Calculated properties

Task: estimate the PET-OMat-S+D3(BJ) (machine-learned potential) result for Al4P3As in R3m.
Answer: lowest zone-centre optic mode frequency (negative when imaginary) 64.28 cm-1

Task: estimate the DFT-HSE06 result for ilmenite-type MgGeO3 (uniaxial strain ε = -0.5% along [1-100]).
Answer: cell parameter a 4.920 Å, lattice parameter c 13.75 Å, volumetric mass density 4.992 g cm⁻³, nearest-neighbor distance averaged over all atoms 1.888 Å, minimum first-shell distance around O 1.855 Å and longest O bond length in the first coordination shell 2.179 Å
Experimentally, unstrained MgGeO3 (ilmenite, R-3) has a = 4.936, c = 13.76 Å and a density of 4.97 g/cm³.

Task: estimate the DFT-PBEsol result for trigonal Co7Ni2 in P-31m, trigonal.
Answer: magnetic moment 1.4 Bohr magnetons per atom

Task: estimate the DFT-HSE06 result for monoclinic Mg3P2 in C2/m, monoclinic (biaxially strained by -1.6% in the (001) plane).
Answer: longest Mg bond length in the first coordination shell 3.039 Å and strain perpendicular to the (001) plane 0.862 %

Q: What does DFT-PBEsol give for Pt5Sn2 in P4/mmm (remark: without LO-TO splitting)?
A: The highest Γ-point phonon frequency is 209 cm-1.

Q: What does DFT-HSE06 give for Mg2CrTaN4 in P2/m (-1.5% uniaxial strain along [100])?
A: The magnetic moment is 0.0 Bohr magnetons per atom.

Task: estimate the LAK result for V2Se3 in R-3c (remark: not the ground state; doubtful).
Answer: theoretical band gap Eg 0.0 eV

Q: What does DFT-PBEsol give for CuIn2Bi in R3m (-1.2% biaxial strain in the (0001) plane) (remark: doubtful)?
A: The energy difference ΔE with respect to the unstrained lattice is 1.711 meV/atom.

Task: estimate the RPA@r²SCAN result for ScZrBi in P4/nmm (remark: doubtful: it includes the strain energy of another functional's geometry).
Answer: ΔEf -0.6 eV atom⁻¹

Task: estimate the PET-MAD-S 1.6 (machine-learned potential) result for cubic BeZn3S4 in P-43m, cubic.
Answer: longitudinal wave velocity of the polycrystalline aggregate 5.970 km/s, vt (polycrystal) 3.336 km/s and Debye temperature from elastic constants 420.6 K

Q: What does LAK give for orthorhombic MgScNO in Pbcm, orthorhombic (at p = 4.5 GPa)?
A: The effective mass of electrons is 0.69 m₀.

Task: estimate the DFT-HSE06 result for hexagonal TiCu2Al in P63/mmc, hexagonal (+1.5% biaxial strain in (0001), no Poisson relaxation).
Answer: theoretical band gap Eg 0.0 eV